First-principles data

Task: estimate the r2SCAN+rVV10//rev-vdW-DF2 result for N2O* → NO* + N* on Ru(0001) precovered with 2.0 CH2CHCHCH2/nm² (in-plane cell area 1.02 nm²) (remark: the same calculation in rev-vdW-DF2 missed its lab check on clean surfaces' barriers; the clean surface's value is doubtful).
Answer: E_TS(covered) − E_TS(clean), both relative to the gas phase -0.15 eV

Q: What does rev-vdW-DF2 give for the surface reaction MoO2F2_ads → MoOF2_ads + O_ads on Mo(110) with 14.3 × 10¹⁴ cm⁻² of preadsorbed Zn (in-plane cell area 1.12 nm²) (remark: this method missed its lab check on clean surfaces' barriers; the barrier may be too high, as the path starts above the reactants' lowest state; the clean surface was searched harder than the layer)?
A: The E_TS(covered) − E_TS(clean), both relative to the gas phase is 4.21 eV.

Q: What does rev-vdW-DF2 give for the reaction HCOOH* → HCO* + OH* on Rh(211) precovered with 1.7 acac per nm² (1.78 nm² cell, acac: acetylacetonate) (remark: this method missed its lab check on clean surfaces' barriers; the clean surface's cell may differ in width)?
A: The E_TS(covered) − E_TS(clean), both relative to the gas phase is -0.10 eV.

Task: estimate the rev-vdW-DF2 result for the reaction Ir(CH2CHCH2)(CO)3* + O* → Ir(CH2CCH2)(CO)3* + OH* on Ir(211) precovered with 7.7 O per nm² (1.82 nm² cell) (remark: this method missed its lab check on clean surfaces' barriers; the barrier may be too high, as the path starts above the reactants' lowest state; the clean surface was searched harder than the layer; the clean surface's cell may differ in width; the clean surface's value is doubtful).
Answer: E_TS(covered) − E_TS(clean), both relative to the gas phase 4.15 eV